## MgRh2Zn2 [P4/mbm]
PBEsol results
remark: without LO-TO splitting
highest Γ-point phonon frequency: 287 cm^-1